Computed values

Formula	Symmetry	System	Method	Remark	Smallest-magnitude principal value of the ²⁷Al hyperfine tensor [MHz]	Aluminum-27 A-tensor principal value ranked second by magnitude [MHz]	Largest-magnitude principal value of the ²⁷Al hyperfine tensor [MHz]
α-Al2O3	R-3c	C on O's site next to Si on Al's site, charge 0, spin 1/2, about C1 symmetry, nucleus: Al with 5 O at 1.87 to 2.05 Å and 1 C at 2.04 Å, 2.04 Å from the atom with the most spin	HSE06	the isotropic part lacks core polarization	59.0	59.1	81.0
w-aluminum nitride	-	Cr-on-Al substitution, charge 0, spin 3/2, about Cs symmetry, nucleus: Al with 4 N at 1.89 to 1.90 Å, 3.11 Å from the atom with the most spin, mean of 2 alike	HSE06	the isotropic part lacks core polarization	5.08	5.39	7.53
disilicon dinitride oxide	Cmc2₁	Al-on-Si substitution neighboring an Al-on-Si substitution, charge -1, spin 1/2, about C1 symmetry, nucleus: Al with 1 O at 1.70 Å and 3 N at 1.81 to 1.88 Å, part of the defect, 1.88 Å from the atom with the most spin	HSE06	the isotropic part lacks core polarization	-22.1	-24.3	-24.7
wurtzite GaN	P63mc	Al on Ga's site next to B on Ga's site, charge +1, spin 1/2, about Cs symmetry, nucleus: Al with 4 N at 1.88 to 1.89 Å, part of the defect, 1.89 Å from the atom with the most spin	HSE06	the isotropic part lacks core polarization	-26.4	-29.4	-30.2